DFT results

With optB88-vdW//rev-vdW-DF2, we obtain for adsorbed SiF4 on the mixed Ru/Si-terminated (110) surface of CsCl-type RuSi with a precoverage of 12.3 F atoms per nm² (0.97 nm² cell) (remark: the same calculation in rev-vdW-DF2 missed its lab check on clean surfaces; the surface itself rearranges; the layer rearranges into a lower form than its reference; an adsorbed state may be short-lived; the layer has a lower arrangement that the search missed; may include a further rebuilding of the surface) an E_ads (negative if bound) of -0.51 eV and a change in E_ads with respect to the pristine surface (positive = less strongly bound) of -0.23 eV. With rev-vdW-DF2, we obtain for NH-precovered Mo(110) (10.7 NH per nm²) with adsorbed (CH3)3CNH2 (1.12 nm² cell) (remark: this method missed its lab check on clean surfaces) an E_ads (negative if bound) of -0.62 eV and a change in E_ads with respect to the pristine surface (positive = less strongly bound) of 0.72 eV.